Calculated properties

crystal  symmetry  case  method  μ(Mn) at the transition state [Bohr magnetons]
ZrSi2  Cmcm  Mn migration by the vacancy mechanism, on Zr's site, paired with a vacancy of Zr, axes c < a < b  PBEsol on r²SCAN geometries  1.87